Simulation summary

compound; symmetry; case; method; remark; result
CuPd4; #139; zinc-on-copper substitution, 1 in 5; HSE06; -; density of states within about 0.4 eV of the Fermi energy 0.816 states/eV per atom
Ga2AgAu7Sb2; #139; neutral antimony vacancy, 24-atom cell; HISS; -; density of states within about 0.4 eV of the Fermi energy 0.300 states/eV per atom
Co2Pt; I4/mmm; neutral C interstitial, 27-atom cell; HSE06; doubtful: the cells may be in different spin or electronic states, so their differences needn't come from the stated change; "density of states within about 0.4 eV of the Fermi energy 0.345 states/eV per atom; spin polarization near the Fermi level -38.15 %; net spin magnetization integrated over the cell 38.82 μB; maximum atom-resolved spin moment 2.290 μB"
Y2PdSe; R-3m; Te substituting for Se, 1 in 7; HSE06; -; density of states within about 0.4 eV of the Fermi energy 0.484 states/eV per atom
Fe3O4 (iron(II,III) oxide); #141; indium-on-iron substitution (6-fold site), 1 in 12; r2SCAN; -; "density of states within about 0.4 eV of the Fermi energy 0.430 states/eV per atom; spin polarization near the Fermi level -99.96 %; net spin magnetization integrated over the cell 51 μB; maximum atom-resolved spin moment 3.936 μB"
In2RhIrFe2Hf2; #115; -; rev-vdW-DF2; -; density of states within about 0.4 eV of the Fermi energy 0.438 states/eV per atom
Cd4Pt2Ba; #136; zinc-on-cadmium substitution, 1 in 16; LDA; -; density of states within about 0.4 eV of the Fermi energy 0.365 states/eV per atom
AlPt6Ta; #123; neutral aluminum antisite on the platinum site (next to 8 Pt and 4 Ta), 32-atom cell; AM05; -; density of states within about 0.4 eV of the Fermi energy 0.468 states/eV per atom
Ca5Cu2In; Fmmm; neutral In-on-Ca antisite (14-fold site), 32-atom cell; vdW-DF2; -; density of states within about 0.4 eV of the Fermi energy 0.737 states/eV per atom
TiZr2HfC2N2; #12; -; SOGGA; -; density of states within about 0.4 eV of the Fermi energy 0.312 states/eV per atom
InZnLa; #186; cadmium-on-zinc substitution, 1 in 8; r2SCAN; -; density of states within about 0.4 eV of the Fermi energy 0.253 states/eV per atom
FeCr3Ta2; #166; -; r2SCAN; -; "density of states within about 0.4 eV of the Fermi energy 0.768 states/eV per atom; spin polarization near the Fermi level 27.25 %; maximum atom-resolved spin moment 2.372 μB"